Calculated properties

We ran HSE06 on NaBrF2 (space group R-3m) (-3.6% biaxial strain in the (0001) plane, other dimensions held) and found that its calculated smallest direct gap is 3.055 eV, its median ħω of optical transitions is 11.09 eV, its strain energy is 10.08 meV atom⁻¹ and its average in-plane stress (tensile positive) is -2.346 GPa.
We ran r²SCAN+D3(BJ) on C6H6S6 (space group #14) (uniaxial [010] strain of +2.4%, laterally clamped) (remark: doubtful) and found that its orientationally averaged effective hole mass (harmonic average) is 3.661 m_0.
When C20H14P2O2 (space group #2) is calculated with r²SCAN+D3(BJ) (remark: doubtful: the cell isn't fully relaxed), the formation energy from the elements is -0.09 eV per atom.
We ran PBEsol on ZrSeS (space group P-4m2) (+0.5% uniaxial strain along [100]) and found that its strain energy is 0.111 meV atom⁻¹ and its applied uniaxial stress (σ > 0 for tension) is 0.339 GPa.
We ran HSE06 on K4NiPdTe4 (space group #12) and found that its formation energy from the elements is -0.91 eV per atom.
We ran r2SCAN on SrAu4Sb4 (space group I4/m) (remark: doubtful: it includes the strain energy of another functional's geometry) and found that its formation energy from the elements is -0.31 eV per atom.
We ran LDA on La4InGa3O12 (space group #2) and found that its conduction-band effective mass is 0.51 m_0.
When CdHfSiO5 (space group #15) is calculated with MS2 (remark: doubtful: it includes the strain energy of another functional's geometry), the formation energy from the elements is -2.76 eV per atom.
We ran PBEsol on GaAlBAs3 (space group #8) and found that its cell volume per atom is 19.4 Å3/atom.
We ran PBEsol on Cs2InCrCl6 (space group #225) (remark: not the ground state; without LO-TO splitting) and found that its highest Γ-point phonon frequency is 284 cm-1.
We ran r2SCAN on Ga4AsTe3 (space group Cmmm) and found that its density of states within about 0.2 eV of the Fermi energy is 0.283 states/eV per atom.
When Kr (space group #225) (at p = 4 GPa) is calculated with rVV10, the conduction-band effective mass is 0.35 m_0. In experiments on Kr (solid, Fm-3m) at ambient pressure, the electron mass is 0.5 m_e (from Wannier series of methyl iodide impurity, impurity absorption spectra).
When Lu3IrO6 (space group #148) is calculated with MACE-MPA-0 (machine-learned potential), the cell volume per atom is 13.2 Å3/atom.
When Rh3CuAl4 (space group #47) is calculated with PBEsol, the formation energy from the elements is -0.87 eV per atom.
When FeSi2 (space group #12) is calculated with r2SCAN, the polycrystalline transverse sound velocity is 4.963 km s⁻¹ and the elastic Debye temperature θ_D is 713.3 K. Experimentally, FeSi2 (Cmce) has a Debye temperature of 630 K (0 K, calorimetric, heat capacity).
We ran LDA on CrP2Se6 (space group #146) and found that its density of states within about 0.2 eV of the Fermi energy is 0.520 states/eV per atom, its spin polarisation near the Fermi level is 85.64 % and its largest atomic spin magnetic moment is 2.506 μ_B.
We ran MACE-MPA-0 (machine-learned potential) on Cu3TlS6 (space group #65) and found that its lowest q = 0 optical phonon frequency ν_opt (minus sign if imaginary) is 47.50 cm-1.
When RuNi2Pt2Pd (space group #123) is calculated with PBEsol, the formation energy from the elements is 0.00 eV per atom.
When BaRuPF (space group #129) (uniaxial strain ∥ [100]: -1%) is calculated with PET-MAD-S 1.6 (machine-learned potential), the cell volume per atom is 19.5 Å3/atom.
When Rh5Mn (space group #123) is calculated with PBEsol, the density of states within about 0.4 eV of the Fermi energy is 1.293 states/eV per atom, the isotropic shear modulus μ (Hill approximation) is 174.5 GPa, the Young's modulus (Voigt–Reuss–Hill average) is 431.8 GPa, the elastic constant C11 is 542.8 GPa, the elastic constant C12 is 91.77 GPa and the elastic constant C13 is 185.1 GPa.
When In4Ga2P3As3 (space group #115) is calculated with SG4, the cell volume per atom is 24.7 Å3/atom.
When LiAg2TaSe4 (space group #82) (uniaxial strain ∥ [100]: -4.5%) is calculated with r2SCAN, the calculated band gap is 1.39 eV.
When InGeP (space group P3m1) (-1.5% biaxial strain in the (0001) plane) is calculated with SG4, the calculated band gap is 0.17 eV.
We ran PBEsol on Ta2WCo5 (space group #47) (at p = 12 GPa) and found that its calculated band gap is 0.00 eV.